optB88-vdW//r²SCAN+rVV10 gives the reaction Hf(NMe2)4 → Hf(NMe2)3* + NMe2* (Hf(NMe2)4 = tetrakis(dimethylamido)hafnium) at a full inhibitor layer of butanethiol (bound by BuSH → C4H9S* + H*; 0.8 per nm²) on bare noncrystalline HfO2 (1.19 nm² cell) (remark: not checked against measurements; one patch of a glass that a learned potential made) an energy of the adsorbed products relative to the separated reactants of -2.34 eV.
transition-state theory on rev-vdW-DF2//r²SCAN+rVV10 gives the reaction Co(C5H5)(CO)* + H2 → Co(C5H5)(CO)(H2) (which leaves the surface, with the co-reactant's H-H bond parted) on amorphous Si3N4 with 4.3 NH2 and 4.3 NH per nm², carrying the product of CoCp(CO)2 → Co(C5H5)(CO)* + CO (1.16 nm² cell, gas at 10 Pa) (remark: not checked against measurements; a lower path may exist; a spin crossing wasn't calculated; a structure isn't fully relaxed; its edge-sharing tetrahedra may be unusually reactive; its electronic state is in doubt; one patch of a glass that a learned potential made; the precursor's own reaction is doubtful; the slab has a lower form) a log10(r_net / s⁻¹) per site at 150 °C, competing reactions neglected of -8.5, a log10(r_net / s⁻¹) per site at 250 °C, competing reactions neglected of -6.1, a log10(r_net / s⁻¹) per site at 350 °C, competing reactions neglected of -4.4 and a log10(r_net / s⁻¹) per site at 450 °C, competing reactions neglected of -3.1.
r²SCAN+rVV10 predicts that the reaction C4H11O2Si* + H2 → C4H12O2Si + H* at a full inhibitor layer of butyltrihydroxysilane (bound by Si(nBu)(OH)3 + H* → SiC4H11O2* + H2O; 2.8 per nm²) on a-SiO2 slab with 4.1 surface OH per nm² (1.45 nm² cell) (remark: one patch of a glass that a learned potential made; the slab has a lower form) has a length of the new H-O bond in the product of 0.98 Å.
transition-state theory on r²SCAN+rVV10 predicts that the reaction Mo(PhEt)2 → C16H19Mo* + H* (by C-H scission, on the surface's metal atoms; Mo(PhEt)2 = bis(ethylbenzene)molybdenum) on distorted bare cubic TaN(100) surface (1.54 nm² cell, gas at 10 Pa) (remark: this method missed its lab check on sticking probabilities; a higher saddle may lie on the way; a structure isn't fully relaxed; the adsorbed molecule has a nearly broken bond; the ideal slab's distortion is peculiar to this cell) has a log10(r_net / s⁻¹) per site at 150 °C, competing reactions neglected of 4.2, a log10(r_net / s⁻¹) per site at 250 °C, competing reactions neglected of 4.1, a log10(r_net / s⁻¹) per site at 350 °C, competing reactions neglected of 4.1 and a log10(r_net / s⁻¹) per site at 450 °C, competing reactions neglected of 4.0.
transition-state theory on HSE06-D3(BJ)//r²SCAN+rVV10 predicts that the reaction Ru(dmbd)(CO)3 → RuC9H10O3* (in which its C bonds to the surface's O; Ru(dmbd)(CO)3 = tricarbonyl(2,3-dimethylbutadiene)ruthenium) on a-InGaZnO4 slab with 6.9 surface OH per nm² (1.16 nm² cell, gas at 10 Pa) (remark: r2SCAN+rVV10 missed its lab check on sticking probabilities; one patch of a glass that a learned potential made; the slab has a lower form; with estimated vibrations) has an Arrhenius activation energy of the surface reaction starting from the adsorbed state at 250 °C of 0.97 eV, a lg(k/s⁻¹) for the reaction starting from the adsorbed state, 250 °C of 2.4, a log10(k_rev/s⁻¹) at 250 °C of 5.6 and a log₁₀ of the forward reaction rate per surface site (s⁻¹) at 250 °C, back reaction ignored of -3.3.
transition-state theory on rev-vdW-DF2//r²SCAN+rVV10 gives the reaction Ru(tmm)(CO)3 → Ru(tmm)(CO)2* + CO (Ru(tmm)(CO)3 = tricarbonyl(trimethylenemethane)ruthenium) at a full inhibitor layer of butanethiol (bound by BuSH + OH* → C4H9S* + H2O; 4.1 per nm²) on amorphous MoO3 with 4.1 OH per nm² (a model of molybdenum's native oxide) (1.46 nm² cell, gas at 10 Pa) (remark: not checked against measurements; an unconfirmed saddle; one patch of a glass that a learned potential made; the separated products may be too high; with estimated vibrations) a log10(r_net / s⁻¹) per site at 150 °C, competing reactions neglected of -26.0, a log10(r_net / s⁻¹) per site at 250 °C, competing reactions neglected of -21.0 and a log10(r_net / s⁻¹) per site at 350 °C, competing reactions neglected of -17.5.
optB88-vdW//r²SCAN+rVV10 gives the reaction Ru(tmm)(CO)3 → Ru(tmm)(CO)2* + CO (Ru(tmm)(CO)3 = tricarbonyl(trimethylenemethane)ruthenium) at a full inhibitor layer of 3-hexyne (bound by hexyne → C6H10*; 0.6 per nm²) on model ruthenium native oxide, disordered RuO2 on Ru(0001), OH density 3.8 per nm² (1.57 nm² cell) (remark: not checked against measurements; its electronic state is in doubt; one patch of a glass that a learned potential made) a reaction energy to the fully separated products, referenced to the separated reactants of 0.27 eV.
transition-state theory on r²SCAN+rVV10 predicts that the reaction Ru(dmbd)(CO)3 → Ru(dmbd)(CO)2* + CO (Ru(dmbd)(CO)3 = tricarbonyl(2,3-dimethylbutadiene)ruthenium) on bare noncrystalline Al2O3 (1.11 nm² cell, gas at 10 Pa) (remark: this method missed its lab check on sticking probabilities; one patch of a glass that a learned potential made) has an Arrhenius activation energy of the surface reaction starting from the adsorbed state at 250 °C of 1.17 eV, a lg(A/s⁻¹) for the forward reaction of the adsorbed reactant, T = 250 °C of 13.6, a lg(k/s⁻¹) for the reaction starting from the adsorbed state, 250 °C of 2.2, a log10(k_rev/s⁻¹) at 250 °C of 10.4 and a log10 of the reaction probability at 250 °C of -6.2.